vdW-DF2 run on orthorhombic Mo2V(010) slab (Cmcm, No. 63), d_slab = 13.0 Å finished: theoretical band gap Eg = 0.0 eV
HSE run on La2Pd4Zn3In (P-4m2), neutral La-on-Pd antisite (site 2 of 3), 30-atom cell, from the pure elements (remark: doubtful: it includes the strain energy of another functional's geometry) finished: defect formation energy = 2.4 eV
HISS run on tetragonal Br2CoO2Sr2 (I4/mmm, No. 139), substitutional N impurity at the O site, 1/10 substitution finished: total magnetization of the cell = 14 μ_B, largest atomic spin magnetic moment = 2.642 μ_B
GGA-PBEsol run on hexagonal NiY8 (P-62m, No. 189), neutral Y vacancy (13-fold site), Ni-rich environment, 27 atoms per supercell finished: defect formation energy = 1.6 eV
HSE run on tetragonal Fe2RuZr3 (P4/mmm, No. 123), neutral Zr vacancy (8-fold site), 24-atom simulation cell finished: near-Fermi-level density of states (DOS, window half-width ≈ 0.4 eV) = 0.401 states/eV per atom, degree of spin polarisation around EF = 10.44 %, total magnetization of the cell = 12.98 μ_B, largest atomic spin magnetic moment = 2.532 μ_B
HSE run on tetragonal InSr4Zn(110) slab (P4/mmm, No. 123), d_slab = 8.4 Å (remark: doubtful: it includes the strain energy of another functional's geometry) finished: surface energy γ = 0.4 J m-2
HSE run on YScSe2 (P4/mmm), neutral Sc-on-Se antisite (next to 4 Sc and 2 Y), 32-atom cell, from the pure elements (remark: doubtful: it includes the strain energy of another functional's geometry) finished: defect formation energy = 4.9 eV
r2SCAN+D3(BJ) run on monoclinic HfS8TiZr2 (Pm, No. 6), sheet, 1 monolayer finished: cleavage energy Ecl = 0.4 J m-2
HSE run on LiAgC2 (P-6m2), (11-20) surface, 9.4 Å film finished: theoretical smallest direct gap = 3.024 eV
GGA-PBEsol run on RhPd4Ni4 (I4/mmm), (110) surface, 16.8 Å film finished: near-Fermi-level density of states (DOS, window half-width ≈ 0.2 eV) = 1.443 states/eV per atom, degree of spin polarisation around EF = -58.29 %, largest atomic spin magnetic moment = 0.949 μ_B
r²SCAN run on tetragonal IrNb (P4/mmm, No. 123), substitutional Mo impurity at the Ir site, 1/16 substitution finished: a = 2.878 Å, c-axis length = 3.856 Å, average distance from the impurity site to the 12 nearest atoms = 2.886 Å, relative variation of the volume per atom = 0.788 %
GGA-PBEsol run on ReTe2, neutral Te vacancy (site 2 of 4) in a sheet, 36-atom cell (remark: doubtful) finished: electron affinity χ = 4.0 eV
LDA run on IrRhZn4Si2 (P-6m2), (11-20) surface, 6.0 Å film (remark: doubtful) finished: near-Fermi-level density of states (DOS, window half-width ≈ 0.2 eV) = 0.452 states/eV per atom
r²SCAN run on Mg2Ni4C (I41/amd), (001) surface, 16.8 Å film finished: near-Fermi-level density of states (DOS, window half-width ≈ 0.2 eV) = 0.613 states/eV per atom
MACE-MPA-0 (machine-learned potential) run on PdNi5Te4Se4 (Imm2) finished: modulus of rigidity (Hill average) = 21.90 GPa, isotropic Young's modulus in the Voigt–Reuss–Hill (VRH) scheme = 60.34 GPa, largest normal-mode wavenumber at the simulation cell's Brillouin-zone center = 225.8 1/cm, energy relative to the composition-weighted average of PdNi5Se8 and PdNi5Te8 in their F-43m forms = 9.386 meV atom⁻¹, isotropic Poisson ratio (VRH) = 0.378, isotropic aggregate VP = 3.958 km/s
HSE run on GaInSTe, substitutional Co impurity at the Ga site in a sheet, 1/9 substitution (remark: doubtful: the k-mesh, or the interpolation on it, may be too coarse) finished: theoretical largest energy gap near the Fermi level = 0.528 eV
GGA-PBEsol run on Au2CoZn5, (100) film, ~8 Å thick, indexed on the ordered crystal's axes, outermost Au replaced by Ag finished: mean nearest-neighbour distance = 2.523 Å, thickness t measured between outermost atomic centres = 6.137 Å, minimum distance d_min from a substitution site to any atom in the rest of the slab = 2.657 Å
PET-MAD-S 1.6 (machine-learned potential) run on monoclinic Cu2In2Sb (C2/m, No. 12) finished: modulus of rigidity (Hill average) = 8.89 GPa, isotropic Young's modulus in the Voigt–Reuss–Hill (VRH) scheme = 25.50 GPa, isotropic Poisson ratio (VRH) = 0.434, isotropic aggregate VP = 3.148 km/s, S-wave velocity of the polycrystalline material = 1.076 km/s, elastic Debye temperature θD = 132.7 K
HSE12s run on monoclinic Ba2O2RuSe2(010) slab (C2/m, No. 12), d_slab = 10.0 Å (remark: doubtful: it includes the strain energy of another functional's geometry) finished: surface energy γ = 0.7 J m-2
MACE-MPA-0 (machine-learned potential) run on orthorhombic GeO8Sn3(010) slab (Immm, No. 71), d_slab = 9.9 Å finished: surface energy γ = 1.0 J m-2
vdW-DF2 run on monoclinic Al3In2N8Sc3 (P2/m, No. 10), neutral N vacancy (site 1 of 3), 32-site supercell, all Δμ = 0 relative to the elemental phases (remark: doubtful: it includes the strain energy of another functional's geometry) finished: defect formation energy = 4.4 eV
r²SCAN run on La3PAs2 (Immm), (010) surface, 12.1 Å film finished: surface energy γ = 0.6 J m-2
LDA run on Zn3Al (R-3m), (11-20) surface, 4.2 Å film finished: near-Fermi-level density of states (DOS, window half-width ≈ 0.2 eV) = 0.349 states/eV per atom
GGA-PBEsol run on orthorhombic Co8Fe3Ir3 (Cmmm, No. 65) finished: cell volume per atom = 11 Å³/atom